DFT results

| formula | functional | remark | σ of ε(+1/-1) over sites [eV] | site-to-site standard deviation of the charge transition level ε(+1/-1) relative to the VBM [eV] |
|---|---|---|---|---|
| N on O's site in amorphous In-Ga-Zn oxide (In:Ga:Zn = 4:1:1) | HSE06 (relaxed in HSE06) | a learned potential made the glass; not checked against measurements, and a related check on crystals missed | 0.24 | 0.26 |